We ran PBEsol on r2SCAN geometries on the I2 stacking fault on (0001) in osmium in No. 194 (3% compressive strain normal to the plane, including the work done against the constant normal stress) (remark: not checked against measurements) and found that its planar fault energy is 1003 mJ/m².
We ran LDA on r2SCAN geometries on the coherent twin boundary on (112) in Ta in Im-3m (after sliding sideways from the ideal structure, under 2% tensile biaxial strain in the plane) (remark: not checked against measurements) and found that its planar fault energy is 263 mJ/m².
We ran r²SCAN on the intrinsic stacking fault on (111) in boron monoarsenide in No. 216 (3% compressive strain normal to the plane, including the work done against the constant normal stress) (remark: not checked against measurements) and found that its planar fault energy is 119 mJ/m².
When an intrinsic stacking fault parallel to (111) in randomly alloyed cubic (zinc-blende) ZnSe₀.₂₅S₀.₇₅ (neglecting segregation) is calculated with HSE06 on r2SCAN geometries (remark: the same calculation in r2SCAN missed its lab check), the planar fault energy is 7.3 mJ/m².